| compound | symmetry | system | theory | remark | result |
|---|---|---|---|---|---|
| gaseous Zr(NHMe)4 | - | name: tetrakis(methylamido)zirconium | B2GP-PLYP-D3(BJ)//ωB97X-D3(BJ) | not checked against measurements; more diffuse functions might bind the anion more; the ion is at best metastable | adiabatic electron affinity (AEA) -0.55 eV; VDE (anion) 0.17 eV |
| a-Si₃N₄ with 4.3 NH₂/nm² and 4.3 NH/nm² | - | reaction N-H* + HfCl4 → N-HfCl3* + HCl at a full inhibitor layer of acetic acid (bound by AcOH + NH2* → C2H3O2* + NH3; 4.3 per nm²), 1.16 nm² supercell, gas pressure 10 Pa | transition-state theory on rev-vdW-DF2//r2SCAN+rVV10 | not checked against measurements; its edge-sharing tetrahedra may be unusually reactive; one patch of a glass that a learned potential made; the slab has a lower form; with estimated vibrations | Arrhenius parameter Ea for the rate constant from the adsorbed state at 250 °C 2.07 eV; lg(k/s⁻¹) for the reaction starting from the adsorbed state, 250 °C -6.9; log10 of the reaction probability at 250 °C -10.3 |
| bcc-Mo bicrystal, asymmetric Σ23 (5 1̄4 3)/(5̄ 1̄3 6), 40.5°, with O interstitial at the boundary | - | position 54 in the MLIP stability order of 86 sites (most stable = 1), coverage of 0.66 solute atoms per nm² | PBEsol + Landauer transport | the same calculation in r2SCAN missed its lab check on pure metals' clean boundaries | ΔγGB (specific resistance change from the clean GB) 0.078 fΩ m²; resistance-area product 0.969 fΩ m²; 1 − T̄ for electrons incident from the (5 1̄4 3) grain (T̄ = mean transmission probability) 55.2 %; 1 − T̄ for electrons incident from the (5̄ 1̄3 6) grain (T̄ = mean transmission probability) 54.6 %; conductance per area from the Landauer formula 0.5665 ×10¹⁵ S/m² |
| reaction Ni(Me-amd)* → Ni(CH3NC(CH2)NCH3)* + H* on Si-terminated NiSi2(111) | - | Me-amd: N,N'-dimethylacetamidinate | harmonic transition-state theory on RPBE//rev-vdW-DF2 | - | log10 kf(200 °C) in s⁻¹ -4.9; log10 kf(300 °C) in s⁻¹ -2.0; log10 kf(400 °C) in s⁻¹ 0.1; log10(k_rev/s⁻¹) at 300 °C, per site at unit coverages 8.7 |
| tetragonal (P42/nmc) ZrO2 with Sc on 6.25% of the cation sites and compensating vacancies on 1.56% of the O sites | - | clamped to the polar phase's (001) plane at +1% biaxial strain, in its own lowest orientation, one quasi-random Zr30Sc2O63 cell | r2SCAN+rVV10 | this method missed its lab check; functionals disagree widely | εr^S (static, mean) 64.5; static permittivity normal to the film at fixed strain, with its fourfold axis in the film's plane 79.7; lowest principal static κ at fixed strain 18.7; intermediate principal static dielectric constant at constant strain 75.5; largest principal static εr at constant strain 99.3 |
| bixbyite indium(III) oxide | - | Se incorporated on the O sublattice | HSE06 | - | r_min(Se–O), charge state q = +6 1.69 angstrom; distance of the Se atom from the lattice site, charge +6 1.99 angstrom; r_min(Se–O), charge state q = +4 1.75 angstrom; distance of the Se atom from the lattice site, charge +4 1.85 angstrom; r_min(Se–O), charge state q = +2 1.80 angstrom; distance of the Se atom from the lattice site, charge +2 0.95 angstrom |
| low-density a-InGaZnO₄ (ρ = 4.75 g/cm³) | - | Zn atom (neighbours O at 1.88, 1.97 and 1.98 Å; H at 1.74 Å; nearest metal In at 2.99 Å; 1.74 Å from the defect) at an O vacancy holding one H (charge +1; as H on metal; the missing O was bonded to 1 In, 1 Ga and 1 Zn; nearest metals In at 2.0 Å, Zn at 2.0 Å, Ga at 3.4 Å, In at 3.6 Å and Zn at 4.1 Å) | r2SCAN | such values missed their lab check; a learned potential made the glass | QCC C_Q for Zn-67 -19.3 MHz; η (EFG) 0.84 |
| the gas-phase dissociative electron attachment e⁻ + RhCp(CO)(NCMe) → Rh(CO)(NCMe)⁻ + Cp | - | NCMe: acetonitrile | ωB97M-V//ωB97X-D3(BJ) | not checked against measurements | thermochemical threshold at 0 K 2.53 eV |
| Pd/Si-terminated Fe2P-type Pd2Si(0001) with a flat, clean surface | - | cut with its top layer 1.75 Å above the next (Pd/Si) layer, termination variant 1, 145 Å² surface cell | r2SCAN | - | percentage change in the first interlayer spacing on relaxation -10.1 % |
| amorphous In-Ga-Zn oxide (In:Ga:Zn = 2:2:1) | - | H atom (of a hydroxyl; nearest O at 0.984 and 1.87 Å; its O has Ga at 1.94 Å (which has 4 O), In at 2.23 Å (6 O), In at 2.36 Å (6 O)) at interstitial H (charge -1; as a hydroxyl; nearest metals Ga at 2.6 Å, In at 2.6 Å, Ga at 2.6 Å, In at 2.7 Å and Ga at 3.1 Å) | r2SCAN | such values missed their lab check, which had only other elements; a learned potential made the glass; it may ionize in a larger cell; metals trap two of the electrons, and in HSE06 such forms are almost never as stable as charge +1 | ²H C_Q 0.240 MHz; η (EFG) 0.06 |
| gallium arsenide | F4̄3m, cubic | ordered substitutional alloy with Zn occupying 1/8 of the Ga sites, electrically neutral F4̄3m cell of Ga₇ZnAs₈, shear loading along [112̄] on (111), fully relaxed apart from the imposed shear | RPBE | - | true stress in shear at 42% strain 4.88 GPa |
| hexagonal MoNiP (molybdenum nickel phosphide) | P6̄2m, hexagonal | r2SCAN-relaxed structure | PBEsol + Boltzmann transport with a constant mean free path | the same calculation in r2SCAN missed its lab check | apparent carrier density 1/(e·abs(⟨RH⟩)) at 295 K 1.19 ×10²² cm⁻³; μH(295 K) per nm of mean free path 3.23 cm² V⁻¹ s⁻¹ |
| gas-phase dissociation tBuNH2⁺ → tBu⁺ + NH2 | - | parent molecule: tert-butylamine | ωB97M-V//ωB97X-D3(BJ) | not checked against measurements | dissociation energy D_0 1.68 eV |
| NH₂/NH₃-terminated AlN(0001), with NH₂ on 3/4 and NH₃ on 1/4 of the topmost Al atoms | - | reaction N-H* + MoO2Cl2 → N-MoO2Cl* + HCl, 1.00 nm² supercell, gas pressure 10 Pa | transition-state theory on rev-vdW-DF2//r2SCAN+rVV10 | this method missed its lab check on sticking probabilities; a higher saddle may lie on the way; a lower path may exist; other bonds change too; the polar slab has an unscreened field; the saddle may be that of another motion | log10 of the reaction probability at 250 °C -7.1 |
| [Sb(C₂H₃O₂)(OH)₂(H₂O)] in aqueous solution | - | seesaw, singlet, ligand bound by 1 carboxyl O; ligand, in any protonation state: acetate | ωB97M-V/SMD//B3LYP-D4 with no outer waters | - | HOMO level -9.760 eV; energy of the lowest unoccupied molecular orbital (which may be diffuse) 0.794 eV; Gibbs energy of solvation in a continuum solvent -121.3 kJ/mol; electric dipole moment 8.35 D |
| C54-titanium disilicide | - | complex formed by Cr incorporated on the Ti sublattice and a Ti-site vacancy, at the lowest point of the migration energy curve | PBEsol | not checked against measurements | local magnetic moment on the solute atom 0.0 μB; difference in total spin moment between the defective and perfect supercells, M(defect) − M(perfect) 0.0 μB |
| hydroxylated bixbyite Y₂O₃(111) slab carrying 3.1 bridge-bonded OH per nm² | - | band of the bend of OH bonded to three Y (the lower in wavenumber of 2 such; 6 modes per cell), slab model with a cell area of 1.9 nm² | r2SCAN+rVV10 | such values missed their lab check in r2SCAN+rVV10 | minimum harmonic wavenumber among the band's modes 485 cm^-1; highest harmonic frequency in the band 515 cm^-1; harmonic frequency ω seen with the IR field perpendicular to the surface plane 507 cm^-1; harmonic vibrational frequency (E ∥ surface) 502 cm^-1 |
| protonolysis reaction Al(CH₃)₃ + (CH₃)₃CNH₂ → Al((CH₃)₃CNH)(CH₃)₂ + CH₄ in the gas phase | - | - | ωB97M-V//ωB97X-D3(BJ) | this method missed its lab check on activation energies | H(TS) − H(separated reactants) at 298 K on the singlet (S = 0) surface 14.0 kJ/mol |
| polar orthorhombic (Pca21) ZrO2 with Bi on 6.25% of the cation sites and compensating vacancies on 1.56% of the O sites | - | stress-free, one quasi-random Zr30Bi2O63 cell, single domain, axis 1 the long one and 3 along the polarization as counted from fluorite | r2SCAN | not checked against measurements | d33 -1.5 pm/V; d31 -4.8 pm/V; d32 -3.3 pm/V; d15 -5.0 pm/V; d24 8.4 pm/V; piezoelectric strain coefficient d33,f of a laterally clamped film, along c -3.84 pm/V |
| monoclinic HfO2(010) between W(110) electrodes with 5.6 more O per nm² | - | W atom (bonded to 2 O at 2.13 to 2.17 Å and 8 W at 2.63 to 3.25 Å; in the electrode's outer plane) in a stack | r2SCAN ΔSCF | atoms' shifts narrowly missed their lab check; one small model of the interface | W 4f7/2 binding energy relative to the Fermi level, calibrated to one measured line 31.56 eV; W 4f binding energy shift relative to the average peak position in the electrode interior 0.47 eV |
| non-crystalline In–Ga–Zn oxide with [In]:[Ga]:[Zn] = 1:2:1 | - | Ga atom (with a share of the trapped electrons; neighbours O at 1.84, 1.86 and 1.89 Å; nearest metal In at 2.67 Å; 4.7 Å from the defect) at interstitial H (charge -1; as a hydroxyl; nearest metals Ga at 2.4 Å, In at 2.5 Å, Ga at 3.0 Å, In at 3.3 Å and Ga at 3.3 Å) | LAK on r2SCAN geometries | such values missed their lab check; a learned potential made the glass; metals trap two of the electrons, and in HSE06 such forms are almost never as stable as charge +1; includes a lasting rearrangement of the glass | NQCC C_Q for Ga-71 -8.6 MHz; η (EFG) 0.66 |
| aluminum arsenide | - | H in an interstitial position, charge +1, Cs but nearly C3v symmetry, local vibrational mode: the 3rd highest of 6 | r2SCAN | less sure, as it changed much in a smaller cell; may lie within the host's longitudinal optical band | harmonic frequency 417 cm^-1; harmonic LVM frequency ω after D-for-H substitution at the defect 408 cm^-1 |
| HfO₂ in the tetragonal P42/nmc phase with 6.25% silicon substitution on the cation sublattice | - | film constrained in plane to the (111) net of the polar phase, biaxially strained by -1%, own lowest-energy orientation, alloy modeled by one Hf₃₀Si₂O₆₄ SQS | HSE06 on r2SCAN+rVV10 geometries | not checked against measurements; the tetragonal cell is distorted, and is tetragonal only on average | theoretical VBM–CBM gap (counting any defect levels) 6.26 eV |
| the gas-phase ion-pair formation e⁻ + ZrCl2Br → ZrClBr⁺ + Cl⁻ + e⁻ | - | - | r2SCAN-D4//ωB97X-D3(BJ) | not checked against measurements | thermochemical threshold at 0 K 8.85 eV |